Calculated properties

Q: What does LAK with a full core hole on r2SCAN geometries give for an O atom (neighbours Ga at 1.91 Å (which has 4 O), Ga at 1.92 Å (4 O), Ga at 1.97 Å (5 O), Zn at 2.06 Å (6 O)) in InGaZnO4 (amorphous) (defect-free, melt-quenched sample 2, broadened by 1 eV, energy scale aligned to the experimental peak of ZnO) (remark: such values missed their lab check; a learned potential made the glass)?
A: The onset of the O K-edge absorption (where the cross-section reaches 0.25 Mb) is 532.84 eV, the centroid of the O K-edge absorption (over 528 to 548 eV) is 539.23 eV, the peak energy of the O K-edge absorption (1st of 2 peaks) is 534.9 eV and the peak energy of the O K-edge absorption (2nd of 2 peaks) is 540.0 eV.